[r2SCAN+rVV10//rev-vdW-DF2] the reaction 3 Ir(Me-amd)(CO)2(g) + 10 SiH2I2(g) → Ir3Si5(s) + 5 SiI4(g) + 3 CH3CHNCH3(g) + 3 CH2NH(g) + 6 CO(g) + 17/2 H2(g), Me-amd: N,N'-dimethylacetamidinate (remark: this method missed its lab check, putting depositions too far uphill): E_elec(products) − E_elec(reactants) = 1.29 eV, ΔG_rxn (200 °C, each gas at 1 bar) = -6.16 eV, ΔG_rxn (300 °C, each gas at 1 bar) = -7.55 eV, ΔG_rxn (400 °C, each gas at 1 bar) = -8.94 eV
[ωB97M-V/SMD//B3LYP-D4] Ge–O bond cleavage in Ge(OH)2F-OGe(OH)3 (a cluster model of GeO2) by HF together with H3O⁺ in aqueous solution, 3 additional explicit water molecules, 1 M preassociated etchant, associative pathway (remark: this method missed its lab check): ΔE‡_elec(gas) contribution to ΔG‡ (25 °C) = -43.6 kJ mol⁻¹, continuum solvation term of the activation Gibbs energy ΔG‡ at 25 °C = -5.8 kJ mol⁻¹, ZPE part of the Gibbs barrier (25 °C) = 14.3 kJ mol⁻¹, thermal enthalpy component of the free energy barrier at 25 °C = -2.7 kJ mol⁻¹, −TΔS‡ at 25 °C = 63.9 kJ mol⁻¹
[HSE06 on r2SCAN geometries] a-In–Ga–Zn–O with cation ratio In:Ga:Zn = 4:2:3, In atom (bonded to 5 O at 2.10 to 2.41 Å), quenched structure 2, no defects (remark: such values missed their lab check, which had only other elements; a learned potential made the glass; the sign means little, as η is near 1): indium-115 quadrupolar coupling C_Q = 272 MHz
[LDA] wurtzite GaN with Yb on 33.3% of the cation sites, stress-free, one quasi-random Ga32Yb16N48 cell (remark: not checked against measurements): thickness-extensional coupling factor squared, k_t² = 12.0 %